Calculated properties

Compound  Case  Functional  Remark  Reaction barrier measured from the adsorbed reactant [eV]  Transition-state energy relative to the separately adsorbed products [eV]  TS energy shift, covered minus clean surface, gas-referenced [eV]
the reaction HCN* → CH* + N* on Ru(0001) precovered with 7.9 F per nm²  1.02 nm² cell  rev-vdW-DF2  this method missed its lab check on clean surfaces' barriers; the layer rearranges into a higher form than its reference, and a lower one may exist; the barrier may be too low, as DFT didn't follow the whole path  0.87  2.16  1.03